Ca₆Co₂Sn₇ intermetallic (C2/m, #12) | r²SCAN | Ca-3d N(E_F) per eV per Ca atom: 0.18 | Co-3d N(E_F) per eV per Co atom: 0.36 | Sn-5s N(E_F) per eV per Sn atom: 0.020 | Sn-5p N(E_F) per eV per Sn atom: 0.25
Ca₂PtZn intermetallic (P4/mmm, #123) | r²SCAN | Ca-3d N(E_F) per eV per Ca atom: 0.48 | Pt-5d N(E_F) per eV per Pt atom: 0.090 | Zn-3d N(E_F) per eV per Zn atom: 0.005
Y₈Si₃SeS₄ (R3̄m, #166) | r²SCAN | Y-4d N(E_F) per eV per Y atom: 0.34 | Si-3p N(E_F) per eV per Si atom: 0.12 | Se-4p N(E_F) per eV per Se atom: 0.047 | S-3p N(E_F) per eV per S atom: 0.048
silver copper indium selenide (AgCuIn₂Se₄) (I4̄2m, #121) | r²SCAN+rVV10 | Ag-4d N(E_F) per eV per Ag atom: 0.002 | Cu-3d N(E_F) per eV per Cu atom: 0.008 | In-5s N(E_F) per eV per In atom: 0.00 | In-5p N(E_F) per eV per In atom: 0.00 | Se-4p N(E_F) per eV per Se atom: 0.003
sodium thallium manganese iodide (NaTlMn₂I₈) (P3̄, #147) | r²SCAN+U+rVV10 | Tl-6s N(E_F) per eV per Tl atom: 0.006 | Tl-6p N(E_F) per eV per Tl atom: 0.022 | Mn-3d N(E_F) per eV per Mn atom: 0.17 | I-5p N(E_F) per eV per I atom: 0.60
Ni5CuGe3 (P63/mcm) | r²SCAN | Ni-3d N(E_F) per eV per Ni atom: 0.54 | Cu-3d N(E_F) per eV per Cu atom: 0.083 | Ge-4s N(E_F) per eV per Ge atom: 0.040 | Ge-4p N(E_F) per eV per Ge atom: 0.25
La₂ScGa intermetallic (P2₁/m, #11) | r²SCAN | La-5d N(E_F) per eV per La atom: 0.67 | La-4f N(E_F) per eV per La atom: 0.097 | Sc-3d N(E_F) per eV per Sc atom: 0.80 | Ga-4s N(E_F) per eV per Ga atom: 0.012 | Ga-4p N(E_F) per eV per Ga atom: 0.31
scandium vanadium phosphide (ScVP) (P4/nmm, #129) | r²SCAN | Sc-3d N(E_F) per eV per Sc atom: 0.60 | V-3d N(E_F) per eV per V atom: 0.73 | P-3p N(E_F) per eV per P atom: 0.042
Ti₂VIr intermetallic (P4₂/mmc, #131) | r²SCAN | Ti-3d N(E_F) per eV per Ti atom: 0.78 | V-3d N(E_F) per eV per V atom: 0.84 | Ir-5d N(E_F) per eV per Ir atom: 0.27
Mg4AgGa (C2/m) | r²SCAN | Ag-4d N(E_F) per eV per Ag atom: 0.032 | Ga-4s N(E_F) per eV per Ga atom: 0.089 | Ga-4p N(E_F) per eV per Ga atom: 0.42
Ca₂Ag₂Sn intermetallic (C2/c, #15) | r²SCAN | Ca-3d N(E_F) per eV per Ca atom: 0.25 | Ag-4d N(E_F) per eV per Ag atom: 0.018 | Sn-5s N(E_F) per eV per Sn atom: 0.030 | Sn-5p N(E_F) per eV per Sn atom: 0.16
Sc₂NiAu₃ intermetallic (P4mm, #99) | r²SCAN | Sc-3d N(E_F) per eV per Sc atom: 0.65 | Ni-3d N(E_F) per eV per Ni atom: 0.52 | Au-5d N(E_F) per eV per Au atom: 0.031
zirconium rhodium nitride (Zr₆Rh₂N) (C2/m, #12) | r²SCAN | Zr-4d N(E_F) per eV per Zr atom: 0.98 | Rh-4d N(E_F) per eV per Rh atom: 0.43 | N-2p N(E_F) per eV per N atom: 0.073
Pd₈AuSn₆ intermetallic (R3̄, #148) | r²SCAN | Pd-4d N(E_F) per eV per Pd atom: 0.23 | Au-5d N(E_F) per eV per Au atom: 0.10 | Sn-5s N(E_F) per eV per Sn atom: 0.099 | Sn-5p N(E_F) per eV per Sn atom: 0.40
CuAuAl intermetallic (I4mm, #107) | r²SCAN | Cu-3d N(E_F) per eV per Cu atom: 0.065 | Au-5d N(E_F) per eV per Au atom: 0.055 | Al-3p N(E_F) per eV per Al atom: 0.26
erbium osmium germanide (Er₄Os₇Ge₆) (Im3̄m, #229) | r²SCAN | Er-5d N(E_F) per eV per Er atom: 0.33 | Os-5d N(E_F) per eV per Os atom: 1.52 | Ge-4s N(E_F) per eV per Ge atom: 0.018 | Ge-4p N(E_F) per eV per Ge atom: 0.33